Computed values

1. HfTaC2 (P4/mmm): r²SCAN enthalpy of formation -0.9 eV per atom
2. CuCdVO4 (Cmcm): r²SCAN enthalpy of formation -1.8 eV per atom
3. Ba3 Bi3 Sc1 (Cmce): HSEsol enthalpy of formation -1.1 eV per atom
4. As1 Ta1 (I4_1md): r²SCAN enthalpy of formation -0.6 eV per atom
5. Se2 W1 (P6_3/mmc): HSE06+D3 enthalpy of formation -0.6 eV per atom [measured: formation enthalpy -190.2 kJ/mol (298.15 K, third-law evaluation of vapour pressures at 1173-1423 K, uncertainty 10 kJ/mol, Knudsen effusion)]
6. Rb2PbO3 (Cmc21): r2SCAN+rVV10 enthalpy of formation -1.4 eV per atom
7. LiSrAs (Pnma): r²SCAN enthalpy of formation -1.2 eV per atom
8. PuIn5 (Cmmm): r²SCAN enthalpy of formation -0.2 eV per atom